{"compound": "Pr2ThS5", "space_group": "Pnma", "system": "at 300 K", "method": "r²SCAN", "phonon thermal conductivity (κph) [W/m·K]": 2.4, "κL (isotopically pure) [W/m·K]": 2.4, "κL at 100 nm grain size [W/m·K]": 1.6, "lattice thermal diffusivity (D_lat) [mm²/s]": 1.5, "isochoric heat capacity Cv [MJ/(m³ K)]": 1.60, "anharmonic phonon linewidth as a percentage of phonon frequency (weighted by heat capacity)": 2.2}
{"compound": "Ba4InNbO8", "space_group": "Cmmm", "system": "at 300 K", "method": "r²SCAN", "κph ∥ a [W/m·K]": 3.3, "lattice thermal conductivity along the b axis [W/m·K]": 2.7, "κph ∥ c [W/m·K]": 3.1}
{"compound": "NiMnTi2O6", "space_group": "R3", "system": "at 300 K", "method": "r2SCAN+U", "κph ∥ a [W/m·K]": 9.2, "lattice thermal conductivity along the b axis [W/m·K]": 9.2, "κph ∥ c [W/m·K]": 8.5}
{"compound": "Na2Er2B2TeO10", "space_group": "P21/c", "system": "at 600 K", "method": "r²SCAN", "phonon thermal conductivity (κph) [W/m·K]": 1.9, "κL (isotopically pure) [W/m·K]": 2.0, "κL at 100 nm grain size [W/m·K]": 1.6, "lattice thermal diffusivity (D_lat) [mm²/s]": 0.62, "isochoric heat capacity Cv [MJ/(m³ K)]": 3.10, "anharmonic phonon linewidth as a percentage of phonon frequency (weighted by heat capacity)": 5.3}
{"compound": "SnVO4", "space_group": "Cmmm", "system": "at 300 K", "method": "r2SCAN+U", "phonon thermal conductivity (κph) [W/m·K]": 22, "κL (isotopically pure) [W/m·K]": 23, "κL at 100 nm grain size [W/m·K]": 14, "lattice thermal diffusivity (D_lat) [mm²/s]": 8.0, "isochoric heat capacity Cv [MJ/(m³ K)]": 2.79, "anharmonic phonon linewidth as a percentage of phonon frequency (weighted by heat capacity)": 1.7}
{"compound": "HfZr3O8", "space_group": "P-1", "system": "at 600 K", "method": "r²SCAN", "κph ∥ a [W/m·K]": 4.4, "lattice thermal conductivity along the b axis [W/m·K]": 4.0, "κph ∥ c [W/m·K]": 4.9}
{"compound": "CaPdSeO6", "space_group": "P312", "system": "at 300 K", "method": "r²SCAN", "phonon thermal conductivity (κph) [W/m·K]": 15, "κL (isotopically pure) [W/m·K]": 16, "κL at 100 nm grain size [W/m·K]": 9.7, "lattice thermal diffusivity (D_lat) [mm²/s]": 6.3, "isochoric heat capacity Cv [MJ/(m³ K)]": 2.45, "anharmonic phonon linewidth as a percentage of phonon frequency (weighted by heat capacity)": 0.68}
{"compound": "Rb4SnO4", "space_group": "P-1", "system": "at 300 K", "method": "r²SCAN", "phonon thermal conductivity (κph) [W/m·K]": 0.81, "κL (isotopically pure) [W/m·K]": 0.81, "κL at 100 nm grain size [W/m·K]": 0.73, "lattice thermal diffusivity (D_lat) [mm²/s]": 0.50, "isochoric heat capacity Cv [MJ/(m³ K)]": 1.63, "anharmonic phonon linewidth as a percentage of phonon frequency (weighted by heat capacity)": 6.8}
{"compound": "Sr2YNbO6", "space_group": "P21/c", "system": "at 300 K", "method": "r²SCAN", "κph ∥ a [W/m·K]": 2.8, "lattice thermal conductivity along the b axis [W/m·K]": 2.7, "κph ∥ c [W/m·K]": 2.8}
{"compound": "MgZnGeO4", "space_group": "P4122", "system": "at 300 K", "method": "r²SCAN", "κph ∥ a [W/m·K]": 12, "lattice thermal conductivity along the b axis [W/m·K]": 12, "κph ∥ c [W/m·K]": 13}
{"compound": "Ba2TaN3", "space_group": "C2/c", "system": "at 300 K", "method": "r²SCAN", "κph ∥ a [W/m·K]": 2.2, "lattice thermal conductivity along the b axis [W/m·K]": 1.6, "κph ∥ c [W/m·K]": 1.6}
{"compound": "SrCa4O5", "space_group": "C2/m", "system": "at 300 K", "method": "r²SCAN", "phonon thermal conductivity (κph) [W/m·K]": 7.7, "κL (isotopically pure) [W/m·K]": 7.7, "κL at 100 nm grain size [W/m·K]": 5.2, "lattice thermal diffusivity (D_lat) [mm²/s]": 3.1, "isochoric heat capacity Cv [MJ/(m³ K)]": 2.45, "anharmonic phonon linewidth as a percentage of phonon frequency (weighted by heat capacity)": 1.9}
{"compound": "Ba2BiAlO6", "space_group": "Fm-3m", "system": "at 300 K", "method": "r²SCAN", "phonon thermal conductivity (κph) [W/m·K]": 5.4, "κL (isotopically pure) [W/m·K]": 5.4, "κL at 100 nm grain size [W/m·K]": 4.2, "lattice thermal diffusivity (D_lat) [mm²/s]": 2.1, "isochoric heat capacity Cv [MJ/(m³ K)]": 2.57, "anharmonic phonon linewidth as a percentage of phonon frequency (weighted by heat capacity)": 3.1}
{"compound": "PbAlIO6", "space_group": "P312", "system": "at 300 K", "method": "r²SCAN", "κph ∥ a [W/m·K]": 6.5, "lattice thermal conductivity along the b axis [W/m·K]": 6.5, "κph ∥ c [W/m·K]": 3.1}
{"compound": "CaSnRuO6", "space_group": "P-31c", "system": "at 600 K", "method": "r²SCAN", "remark": "metallic, and in good metals electrons carry most of the heat; the lattice part leaves out scattering by electrons, so may be too high", "phonon thermal conductivity (κph) [W/m·K]": 2.3, "κL (isotopically pure) [W/m·K]": 2.4, "κL at 100 nm grain size [W/m·K]": 2.0, "lattice thermal diffusivity (D_lat) [mm²/s]": 0.80, "isochoric heat capacity Cv [MJ/(m³ K)]": 2.94, "anharmonic phonon linewidth as a percentage of phonon frequency (weighted by heat capacity)": 5.5}
{"compound": "V2O2(CN2)", "space_group": "P-3m1", "system": "at 300 K", "method": "r²SCAN", "phonon thermal conductivity (κph) [W/m·K]": 10, "κL (isotopically pure) [W/m·K]": 10, "κL at 100 nm grain size [W/m·K]": 8.1, "lattice thermal diffusivity (D_lat) [mm²/s]": 3.7, "isochoric heat capacity Cv [MJ/(m³ K)]": 2.74, "anharmonic phonon linewidth as a percentage of phonon frequency (weighted by heat capacity)": 1.4}